CuLaSTe(111̄) slab [P2₁/c, no. 14] by r2SCAN+rVV10 → E_surf 0.67 J/m²
Mg2SiSe4 [Pnma] by Boltzmann equation in r2SCAN+rVV10 → r2SCAN BTE coherent share of κ_lat at 300 K 7.00 %, anisotropy factor κ_lat(max)/κ_lat(min) at T = 300 K from the BTE with the r2SCAN meta-GGA 1.97, lowest principal lattice thermal conductivity at 300 K from the phonon Boltzmann equation with r2SCAN force constants 2.32 W m-1 K-1, mean relative phonon linewidth at 300 K (BTE, r2SCAN) 1.80 %, mean phonon thermal conductivity κph at 300 K calculated using r2SCAN with van der Waals corrections 3.3 W m-1 K-1
Ho6WO12 [R-3] by the Bethe-Salpeter equation (on r2SCAN's bands) → Bethe-Salpeter binding energy Eb of the first singlet exciton 1.025 eV, exciton singlet–triplet splitting 215.1 meV, oscillator strength of the first bright exciton along its strongest polarization direction 0.5 per nm³, total oscillator strength of the lowest bright exciton 0.18 per nm³, energy spacing from the lowest singlet exciton (S1) to the first nondark one 281 meV, first bright exciton energy above S1 356 meV
SrZrO3 [Pnma] by HSE06, of the electrons alone, at long wavelengths → linear birefringence 0.008, refractive index 2.003
Al2Ti7O15 [C2/m] by r2SCAN+DMFT at 600 K (remark: with mostly assumed scattering) → paramagnetic DMFT electronic thermal conductivity at 600 K 3.6 W m-1 K-1
kalsilite AlKO₄Si [P31c, no. 159] by HSE06, of the electrons alone, at long wavelengths → linear birefringence 0.004, refractive index 1.516; vs measured: AlKO4Si (kaliophilite): refractive index = 1.532 (at 589 nm); AlKO4Si (kalsilite, P63): size of the birefringence = 0.005 (at 589 nm)
AsRb [P2₁2₁2₁, no. 19] by r²SCAN → net magnetization 0.00 μ_B/atom
B2 PdAl [Pm-3m] by phonons alone in r2SCAN, at 300 K → electronic mean free path ℓ at T = 300 K from r²SCAN, with any spin–orbit coupling correction included 14.2 nm, phonon-limited electrical resistivity at 300 K (r2SCAN, including any spin-orbit correction) 7.45 μΩ cm